{"formula": "orthorhombic Ga3Al2AsSb4", "sg": "Imm2", "xc": "GW (G0W0 from HSE06)", "theoretical smallest valence-to-conduction band gap at the same k-point [eV]": 1.231}
{"formula": "Hf3Si5C8", "sg": "P3m1", "xc": "HISS", "theoretical bandgap [eV]": 1.73}
{"formula": "InGa2P2Bi", "sg": "Cm", "xc": "LAK", "remark": "doubtful: it includes the strain energy of another functional's geometry", "enthalpy of formation [eV atom⁻¹]": -0.29}
{"formula": "CaZn3Al4", "sg": "P4/mmm", "xc": "PET-MAD-S 1.6 (machine-learned potential)", "incompressibility [GPa]": 70}
{"formula": "tetragonal Ca2InO3F", "sg": "P4/nmm", "xc": "optB86b-vdW", "remark": "doubtful: it includes the strain energy of another functional's geometry", "enthalpy of formation [eV atom⁻¹]": -2.70}
{"formula": "LaY2NC2", "sg": "P-3m1", "case": "-1% biaxial strain in the (0001) plane", "xc": "r²SCAN-L", "theoretical bandgap [eV]": 0.00}
{"formula": "rhombohedral SrThBr6", "sg": "R-3", "xc": "hybrid DFT (HSE06)", "frequency of the lowest Γ-point optical mode (negative values denote imaginary frequencies) [cm^-1]": 35.56}
{"formula": "monoclinic CsLiMgO2", "sg": "C2/m", "xc": "DFT (r2SCAN)", "lattice parameter along the a axis [Å]": 10.94, "unit-cell edge length b [Å]": 3.478, "lattice parameter c [Å]": 8.840, "mass density [g/cc]": 4.255, "nearest-neighbor distance averaged over all atoms [Å]": 2.190, "lattice parameter β (conventional cell) [deg]": 114.5}
{"formula": "Cd3Hg2Se2Te3", "sg": "R3m", "xc": "DFT (r2SCAN)", "lattice parameter along the a axis [Å]": 4.532, "lattice parameter c [Å]": 55.28, "mass density [g/cc]": 6.479, "nearest-neighbor distance averaged over all atoms [Å]": 2.741}
{"formula": "monoclinic ordered Sn0.25Si0.75O2", "sg": "C2/m", "xc": "optB88-vdW", "theoretical bandgap [eV]": 3.04}
{"formula": "tetragonal Rb2MgGeO4", "sg": "I-4", "xc": "optPBE-vdW", "theoretical bandgap [eV]": 3.45}
{"formula": "orthorhombic ZrSiC2", "sg": "Pmn2_1", "xc": "DFT-PBEsol", "cell volume per atom [A^3/atom]": 11.5}
{"formula": "cubic trinickel silicide", "sg": "Fm-3m", "xc": "DFT-PBEsol", "theoretical bandgap [eV]": 0.00, "experiment": "Ni3Si (Pm-3m): band gap = 0 eV (metallic, no gap)"}
{"formula": "tetragonal ordered Sn0.25Si0.25Ge0.5", "sg": "P-4m2", "xc": "RPA@r²SCAN", "alloy formation enthalpy from the F-43m parent compounds SiGe and SnGe [meV atom⁻¹]": 45.70}
{"formula": "tetragonal W2IrPt", "sg": "P4/mmm", "xc": "SOGGA", "remark": "without LO-TO splitting", "maximum zone-center phonon frequency (no LO-TO splitting) [cm^-1]": 189}
{"formula": "trigonal Ba3Sc2ZrO9", "sg": "P-3m1", "xc": "DFT (r2SCAN)", "remark": "without LO-TO splitting", "maximum zone-center phonon frequency (no LO-TO splitting) [cm^-1]": 708}